Calculated properties

OFR2 run on Y4MoAl3 [I4/mmm] finished: density of states within about 0.2 eV of the Fermi level = 0.680 states/eV per atom
HSE06 hybrid DFT run on Ru₅Ge (ruthenium germanide) [P2/m, No. 10] finished: density of states within about 0.2 eV of the Fermi level = 0.725 states/eV per atom
HSE06 hybrid DFT run on ZrPtCu₂ intermetallic [Cmcm, No. 63] finished: density of states within about 0.2 eV of the Fermi level = 0.410 states/eV per atom
r2SCAN meta-GGA run on Sc₆Sn₂C (scandium tin carbide) [P3̄m1, No. 164] finished: density of states within about 0.2 eV of the Fermi level = 1.210 states/eV per atom
r2SCAN+rVV10 run on GeSnS₃Te [P3m1, No. 156], -1% (0001) biaxial strain finished: density of states within about 0.2 eV of the Fermi level = 0.293 states/eV per atom
r2SCAN meta-GGA run on Mo2Sn3Sb [Fmm2] finished: density of states within about 0.2 eV of the Fermi level = 0.461 states/eV per atom
WC run on V₄LiCuC₂ (vanadium lithium copper carbide) [P6̄m2, No. 187], in the unit cell of V₄AuCuC₂ finished: density of states within about 0.2 eV of the Fermi level = 0.813 states/eV per atom
r2SCAN+rVV10 run on VMnIrNi [Pmmm], +2% uniaxial strain along [100], other dimensions held (remark: doubtful) finished: density of states within about 0.2 eV of the Fermi level = 0.773 states/eV per atom, mean Fermi velocity = 3.218 10⁵ m/s, spin polarisation near the Fermi level = -40.72 %, largest spin moment on one atom = 3.435 μB, energy relative to the unstrained cell = 4.290 meV/atom, uniaxial stress, positive in tension = 5.301 GPa
WC run on Pd2AgSn2 [P-3m1] finished: density of states within about 0.2 eV of the Fermi level = 0.292 states/eV per atom
DFT-LDA run on Zn₃Ir intermetallic [I4/mmm, No. 139], in the unit cell of Zn₃Al finished: density of states within about 0.2 eV of the Fermi level = 0.382 states/eV per atom, mean Fermi velocity = 6.716 10⁵ m/s
r2SCAN+SOC run on Ni₃Sn intermetallic [P6₃/mmc, No. 194], ε_[11̄00] = +2.4%, uniaxial finished: density of states within about 0.2 eV of the Fermi level = 0.593 states/eV per atom, energy relative to the unstrained cell = 4.796 meV/atom, uniaxial stress, positive in tension = 4.862 GPa
HSE06 hybrid DFT run on HfNiSn intermetallic [P6₃/mmc, No. 194] finished: density of states within about 0.2 eV of the Fermi level = 0.677 states/eV per atom
optB88-vdW run on Rh2Ni3 [Immm], -1.5% biaxial strain in the (100) plane finished: density of states within about 0.2 eV of the Fermi level = 1.958 states/eV per atom, spin polarisation near the Fermi level = -0.78 %, largest spin moment on one atom = 0.262 μB
PBEsol+SOC run on SrScAu2Ga2 [P-3m1] finished: density of states within about 0.2 eV of the Fermi level = 0.467 states/eV per atom
HSE06 hybrid DFT run on TiRu2Al3 [Pm] finished: density of states within about 0.2 eV of the Fermi level = 0.252 states/eV per atom
DFT-LDA run on Co₄Zn intermetallic [I4/m, No. 87], P = 16 GPa finished: density of states within about 0.2 eV of the Fermi level = 1.272 states/eV per atom, spin polarisation near the Fermi level = -62.95 %, largest spin moment on one atom = 1.331 μB